crystal; space group; case; theory; remark; result
CH3Cl on the (0001) surface of ruthenium; -; -; r2SCAN+rVV10//rev-vdW-DF2; the same calculation in rev-vdW-DF2 missed its lab check on binding energies; "harmonic free energy of adsorption at 10 Pa (200 °C) 0.30 eV; harmonic free energy of adsorption at 10 Pa (300 °C) 0.51 eV; harmonic free energy of adsorption at 10 Pa (400 °C) 0.72 eV"
antiparallel bilayer of SnS2 on HfS2 midway between AbC AcB and AbC BaC stacking; -; stacking sequence read from the bottom up, capital letters denote anions, lattice-matched by strain; HSE06-D3(BJ) on r2SCAN+rVV10 geometries; "not checked against measurements; sensitive to the layer spacing, which this method didn't relax"; energy relative to AbC AcB stacking 26.99 meV per unit cell
NH2N adsorbed on the N/Ti-terminated TiN(100) surface; -; -; r2SCAN+rVV10//rev-vdW-DF2; the same calculation in rev-vdW-DF2 missed its lab check; formation energy (against NH3(g) and H2(g)) 1.88 eV
CO on the (111) surface of iridium; -; -; rev-vdW-DF2; -; "zero-point energy change on adsorption 0.09 eV; net Bader charge on the adsorbate -0.11 e; work function change on adsorption (one adsorbate per 1.03 nm²) 0.06 eV; highest harmonic wavenumber of the adsorbate 2010 cm-1"
(01-12) surface of InF3; -; ligand transfer F* + SiCl4 → Cl* + SiFCl3, which hands Cl to a top In atom (originally bonded to 6 F), surface unit cell of 1.17 nm²; transition-state theory on RPBE//r2SCAN+rVV10; r2SCAN+rVV10 missed its lab check on barriers; "log10 of the rate of crossing the barrier in s⁻¹ (from the gas at 1 Torr, per free site, 150 °C) -10.4; log10 of the rate of crossing the barrier in s⁻¹ (from the gas at 1 Torr, per free site, 250 °C) -8.2; log10 of the rate of crossing the barrier in s⁻¹ (from the gas at 1 Torr, per free site, 350 °C) -6.6"
H interstitial in 4:2:3 (In:Ga:Zn) amorphous In-Ga-Zn oxide; -; mean value over the sites; DD-PBE0 + transition-state theory with r2SCAN prefactors; "a learned potential made the glass; not checked against measurements"; "log10 of the lowest-barrier hop's rate per second (charge +1, the proton moves to another O, at 100 °C) 5.0; log10 of the lowest-barrier hop's rate per second (charge +1, the proton moves to another O, at 250 °C) 7.2; log10 of the lowest-barrier hop's rate per second (charge +1, the proton moves to another O, at 400 °C) 8.5"
splitting of a free, rearranged SnCl3(O2CH)⁺ ion into neutral SnCl2(O2CH) and a singly charged chlorine cation; -; -; ωB97M-V//ωB97X-D3(BJ); not checked against measurements; dissociation energy at 0 K 5.96 eV
the reaction CF3CCHC(CF2)O* → CF2CCHC(CF2)O* + F* on Al-terminated θ-CuAl2(001); -; -; optB88-vdW//rev-vdW-DF2; not checked against measurements; reaction energy (each species adsorbed separately) -1.44 eV
two-atom system of uncharged Mn and Te in free space; -; lowest-lying state found, rV(r)/(Z_1Z_2) in atomic units; scalar-relativistic r2SCAN; not checked against measurements; "screening function (0.3 Å apart) 0.132; screening function (0.35 Å apart) 0.104; screening function (0.4 Å apart) 0.0832; screening function (0.45 Å apart) 0.0677; screening function (0.5 Å apart) 0.0547; screening function (0.6 Å apart) 0.0352"
HfO2/SiO2 on Si(001) (model 2); -; "O atom (bonded to 2 Si at 1.60 to 1.61 Å with an angle of 140°; 1.9 Å into the amorphous SiO2 from the SiO2/HfO2 interface nearest the channel's upper face) in a stack"; HSE; one small model of the interface; intrinsic-atomic-orbital (IAO) charge of O (ground state) -0.91 e
bare NiSi (010) substrate (Pnma axes, b < a, c); -; "surface Ni atom (bonded to 5 Si, and to Al of the adsorbate; 0.1 Å below the adsorbate-free surface's top heavy atom) beside reacted AlEt3 (split into C4H10Al (on Ni) and C2H5 (on Si)), areal coverage of 0.89 per square nanometer"; r2SCAN ΔSCF on r2SCAN+rVV10 geometries; "its lab check passed, but had no case like this; the thin slab distorts; the surface is metastable, as it has a lower form; other products may be lower"; "core-level Ni 2p3/2 binding-energy shift (relative to the substrate's own line) -0.54 eV; initial-state part of the Ni 2p3/2 shift (relative to the substrate's own line) -0.56 eV; final-state (screening) part of the Ni 2p3/2 shift (relative to the substrate's own line) 0.02 eV"
slab model of the orthorhombic Pca21 HfO2 (110) surface (free-standing, 8 cation layers); -; polar axis along c, each face with 1 × (2 N substituted for 3 O) per 36 Å² surface cell; r2SCAN+rVV10; not checked against measurements; "mean bond length in cation layer 1 (counted from the surface, mean of both faces) 2.061 Å; mean bond length in cation layer 2 (counted from the surface, mean of both faces) 2.133 Å; mean bond length in cation layer 3 (counted from the surface, mean of both faces) 2.139 Å; mean bond length in cation layer 4 (counted from the surface, mean of both faces) 2.124 Å"
gaseous CHF2Cl; -; name: chlorodifluoromethane; B2GP-PLYP-D3(BJ)//ωB97X-D3(BJ); "not checked against measurements; not a one-electron transition, so may not be a spectrum's first strong band"; anion vertical detachment energy (the anion is in loosely held pieces) 4.10 eV
the aqueous equilibrium [Ge(OH)5]⁻ + H4SiO4 ⇌ [Ge(H3SiO4)(OH)4]⁻ + H2O; -; ligand, in any protonation state: silicate; PBE0-D3(BJ)/SMD//B3LYP-D4 with 12 explicit outer waters; not checked against measurements, and ωB97M-V/SMD's mean absolute error on binding constants is 1.8 log units; log10 of the equilibrium constant at 25 °C 1.1
IGZO; P2/m; complex formed by a nitrogen-on-oxygen substitution and an aluminum-on-gallium substitution (N(O)–Al(Ga)), Ga and Zn ordered in rows, charge +2, spin 1/2, on the O site with 2 Ga and 2 Zn at a mean 1.99 Å, about Cs symmetry, nucleus: O with 2 Ga at 1.86 to 1.93 Å and 1 Zn at 2.06 Å, 3.09 Å from the atom with the most spin, mean of 2 alike; HSE; -; "isotropic ¹⁷O hyperfine coupling a -4.08 MHz; axial ¹⁷O hyperfine coupling b (A∥ = a + 2b) -1.94 MHz; quadrupole coupling eQVzz/h of ¹⁷O 4.02 MHz; field-gradient asymmetry η 0.81; net spin on the atom (in its Voronoi cell) 0.010 electrons; net s spin on the atom (in its PAW sphere) 0.001 electrons"
gaseous Ag(OMe); -; -; ωB97M-V//PBE0-D3(BJ); -; ground-state spin multiplicity 1
clean NiAl(110) surface; -; "surface Ni atom (bonded to 6 Al and 4 Ni, and to Cl and Ga of the adsorbate; 0.1 Å below the adsorbate-free surface's top heavy atom) beside reacted GaCl3 (split into Cl2Ga (on Al and Ni) and Cl (on Al and Ni)), areal coverage of 1.08 per square nanometer"; r2SCAN on r2SCAN+rVV10 geometries; other products may be lower; "Bader charge of Ni (ground state) -1.26 e; Bader charge of Ni (with the core hole, counting its charge) -0.51 e"
gaseous SiH2(OiPr)⁻; -; singlet, anion of: dihydrido(isopropoxo)silicon; ωB97X-D3(BJ); -; "Hirshfeld charge on the Si atom -0.26 e; Hirshfeld charge on each lone H on the central Si -0.17 e; Hirshfeld charge on the isopropoxo ligand -0.40 e"
amorphous In-Ga-Zn oxide (In:Ga:Zn = 1:1:2); -; "O atom (bonded to 1 In and 3 Zn; 3.37 Å from the defect) at interstitial H (charge +1; as a hydroxyl; nearest metals Ga at 2.5 Å, Zn at 2.6 Å, Zn at 2.6 Å, Ga at 2.7 Å and In at 2.7 Å)"; LAK on r2SCAN geometries; "such values missed their lab check; a learned potential made the glass"; quadrupole coupling C_Q of ¹⁷O 2.51 MHz
single interstitial Cu atom in a-ZrO2; -; mean of per-cell minimum-energy sites; PBEsol on r2SCAN geometries; "not checked against measurements; a learned potential made the glass"; transition level above valence band (+2/+1) 1.21 eV
(Ca, Si)-codoped w-Al0.67Sc0.33N with Ca on 4.17% and Si on 4.17% of cation sites; -; zero stress, one Al28Sc16Si2Ca2N48 special quasirandom structure (SQS); r²SCAN; the same calculation in r2SCAN+rVV10 missed its lab check; "optical permittivity perpendicular to c 5.00; optical permittivity along c 5.21"
bare Cu(111) vs. a-HfO2 (6.7 OH/nm²); -; initial uptake of HfI4 with no inhibitor, precursor partial pressure 10 Pa; transition-state theory on r2SCAN+rVV10 (no better than guessing on published processes); "this method missed its lab check on sticking probabilities; first steps on ideal surfaces, not a film's selectivity; one patch of a glass that a learned potential made; this approach missed its lab check on selectivity; uptake on Cu(111) may be too high; uptake on HfO2 may be too high"; "log10 of the uptake rate on Cu(111) over that on HfO2 (150 °C) 0.0; log10 of the uptake rate on Cu(111) over that on HfO2 (250 °C) 0.0; log10 of the uptake rate on Cu(111) over that on HfO2 (350 °C) 0.0"
bond cleavage in adsorbed SiH3Cl yielding SiH2Cl* + H* on the Mo/Si termination of tetragonal MoSi2(110); -; -; rev-vdW-DF2; "this method missed its lab check; it probably has a faster way to split"; "activation barrier from the adsorbed reactant 0.18 eV; energy of the transition state relative to the gas-phase reactant -1.43 eV"
restructured clean β-Ga2O3(010) after a surface uptake of 10.2 HCl nm⁻²; -; reaction HCl(g) → HCl(surface, split or whole), surface unit cell of 1.37 nm²; r2SCAN+rVV10; "not checked against measurements; a rebuilt layer, which a real surface needn't reach"; "mean reaction energy (from zero up to this coverage) -1.58 eV; mean reaction energy (from 7.3 per nm² up to this coverage) -0.63 eV"
gas-phase dissociative ionization e⁻ + AlF3(OMe2) → AlF3⁺ + Me2O + 2 e⁻; -; -; r2SCAN-D4//ωB97X-D3(BJ); not checked against measurements; thermochemical threshold energy at 0 K 15.30 eV
H_O (one H on an O site) in amorphous In-Ga-Zn oxide with In:Ga:Zn = 10:1:1; -; H attached to In (1.87 Å) and a second In (2.14 Å), 2.56 Å from the closest O, charge state q = 0; r²SCAN; a learned potential made the glass; Bader charge of H -0.43 e
bixbyite indium oxide; Ia-3; gallium-on-indium substitution (Ga(In)), charge +1, spin 1/2, on the In site with 6 O at a mean 2.18 Å, about C1 symmetry, nucleus: In with 5 O at 2.09 to 2.19 Å, 2.54 Å from the atom with the most spin; HSE; the isotropic part lacks core polarization; "principal ¹¹⁵In hyperfine value (smallest in size) -221 MHz; principal ¹¹⁵In hyperfine value (middle in size) -225 MHz; principal ¹¹⁵In hyperfine value (largest in size) -230 MHz"
fluorinated monoclinic HfO2(-111) surface at a F coverage of 18.3 nm⁻²; -; reaction Hf(HCOO)2* + 2 F* → Hf vacancy + HfF2(HCOO)2(g) at a top Hf atom (originally bonded to already come out onto the surface, 6.3 Å from its site, and has 6 F), rebuilt surface structure, A_cell = 1.31 nm²; r2SCAN+rVV10; "not checked against measurements; the surface has many rebuilt forms, and lower ones may exist; the surface is metastable, as it has a lower form"; desorption energy of the etch product 3.89 eV
V3Al; Pm-3n; -; optB88-vdW//rev-vdW-DF2; has imaginary modes; formation energy -0.13 eV per atom
monoclinic (P21/c) HfO2 with La on 3.12% of the cation sites, Sc on 3.12% of the cation sites and compensating vacancies on 1.56% of the O sites; -; stress-free, one quasi-random Hf30LaScO63 cell; r2SCAN+rVV10; -; "mean Born effective charge of La 4.32 e; mean Born effective charge of Hf 5.11 e; mean Born effective charge of Sc 3.96 e; mean Born effective charge of O -2.57 e"
α-cristobalite SiO2(101) with single silanols (one OH per surface Si) at 4.9 per nm²; -; reaction O-H* + Hf(NEtMe)4 → O-Hf(NEtMe)3* + HNEtMe (first ligand exchange), surface cell area 1.63 nm²; r2SCAN+rVV10; -; "Bader charge of the reacting O atom at the transition state -1.53 e; Bader charge of the reacting H atom at the transition state 0.59 e; Bader charge of the reacting Hf atom at the transition state 2.42 e; Bader charge of the reacting N atom at the transition state -1.26 e"
CH3NH2(ads) on PtSi(011) (b < a < c setting) with outermost Si layer; -; -; detailed balance with unit sticking on optB88-vdW//rev-vdW-DF2; the same calculation in rev-vdW-DF2 missed its lab check on binding energies; "log10 of the desorption rate constant in s⁻¹ (200 °C) 1.9; log10 of the desorption rate constant in s⁻¹ (300 °C) 4.4; log10 of the desorption rate constant in s⁻¹ (400 °C) 6.2"